First-principles data

- (110)Si/SiO₂ structure, Si atom (bonded to 3 O at 1.58 to 1.62 Å and 1 Cl at 2.01 Å; bonded to the added Cl; 4.2 Å into the amorphous SiO2 from the interface) at a Si dangling bond (backed by three O) with added Cl (charge 0; 4.6 Å into the amorphous SiO2 from the interface) in a stack: r2SCAN ΔSCF on HSE06 geometries (remark: atoms' shifts narrowly missed their lab check; one small model of the interface; the frozen core made Si's shifts 12% too large in test molecules; includes this model's interface dipole) Si 2p binding energy shift with respect to the average in the interior of defect-free silicon 3.77 eV
- Si(100)-(2×1), with one H on each dimer atom, after adding 5.1 HF per nm², one impact of a neutral 25 eV Ar atom, incident along the normal, aimed at a point 0.1 Å from the highest Si atom, on a line that passes 1.17 Å from H 1.0 Å above the top and 1.29 Å from H 0.5 Å above the top, slab at 0 K, at the moment of the greatest force on the projectile: RPBE on r2SCAN geometries (remark: not checked against measurements; one trajectory, not a mean) E_pot relative to the resting slab plus the isolated projectile 12.32 eV